Computed values

Calculations on the reaction Al(N(CH3)3)* → Al* + N(CH3)3* on Co(0001) with rev-vdW-DF2 (remark: this method missed its lab check) yield an Ea from the adsorbed reactant of 0.94 eV.
Calculations on an H atom (neighbours Ga at 1.63 Å (which has 3 O), Zn at 1.88 Å (3 O); nearest O at 2.71 and 2.74 Å) at an O vacancy holding two H (charge 0; as two H on metals; the missing O was bonded to 2 Ga and 1 Zn; nearest metals Zn at 1.8 Å, Ga at 2.0 Å, Ga at 2.2 Å, In at 3.6 Å and Zn at 3.7 Å) in a-InGaZnO₄ (cooling rate 270 K/ps) with HSE06 on r²SCAN geometries (remark: such values missed their lab check, which had only other elements; a learned potential made the glass; includes a lasting rearrangement of the glass) yield a ²H C_Q of 0.070 MHz and a quadrupolar asymmetry of 0.32.